DFT results

When a neutral Si vacancy (site 4 of 5) in SnSi<sub>5</sub>C<sub>2</sub>Ge<sub>4</sub> (space group P1, no. 1) (supercell of 24 atoms) is calculated with HISS, the density of states within about 0.4 eV of the Fermi level is 0.076 states/eV per atom.

We ran DFT (r2SCAN) on a (0 0 1) slab of CrCu<sub>8</sub> (space group I4/mmm, no. 139) (3.6 Å slab) and found that its density of states within about 0.2 eV of the Fermi level is 0.338 states/eV per atom and its largest spin moment on one atom is 3.912 μB.

We ran r2SCAN0 on a neutral Y-on-Sc antisite defect (site 2 of 2) in Y<sub>3</sub>Sc<sub>2</sub>In<sub>2</sub>N<sub>7</sub> (space group R3m, no. 160) (supercell of 42 atoms) and found that its computed widest gap near the Fermi level is 2.863 eV and its computed gap between filled and empty levels is 2.863 eV.

When MnCr2TeO8 (space group Cmmm) is calculated with DFT (PBEsol) (remark: not the ground state), the longitudinal speed of sound in a polycrystal is 7.601 km/s, the transverse speed of sound in a polycrystal is 4.109 km/s and the elastic Debye temperature is 632.6 K.

When a (0 0 1) slab of LaNi<sub>4</sub>In<sub>6</sub> (space group I-42m, no. 121) (14.2 Å slab) is calculated with DFT (PBEsol), the work function is 4.34 eV.

When Ti<sub>3</sub>NbGe<sub>8</sub> (space group C222, no. 21) is calculated with DFT (r2SCAN), the lattice constant a is 8.630 Å, the lattice constant b is 8.791 Å and the lattice constant c is 5.027 Å.

We ran DFT (PBEsol) on neutral interstitial H in PtZn<sub>3</sub> (space group Pm-3m, no. 221) (supercell of 32 atoms) and found that its density of states within about 0.4 eV of the Fermi level is 0.259 states/eV per atom.

When the (0001) surface of YBiO3 (space group R-3) (9.8 Å film) is calculated with DFT (PBEsol), the surface energy is 0.86 J/m2.

When Zr<sub>2</sub>WGe<sub>2</sub> (space group P4/mbm, no. 127) is calculated with mBEEF, the density of states within about 0.4 eV of the Fermi level is 0.350 states/eV per atom.

When a neutral W-on-Mo antisite in TaNb2W4Mo (space group Pmmm) (32-atom cell) is calculated with HISS, the density of states within about 0.4 eV of the Fermi level is 0.463 states/eV per atom.

We ran r2SCAN+D3(BJ) on AgBiSF2 (space group Cmcm) and found that its volume is 19.2 Å³/atom.

When a neutral Cu-on-Zr antisite defect in Zr<sub>2</sub>Cu<sub>2</sub>GeSiSb<sub>2</sub> (space group P-4m2, no. 115) (supercell of 32 atoms) is calculated with DFT-LDA, the density of states within about 0.4 eV of the Fermi level is 0.319 states/eV per atom.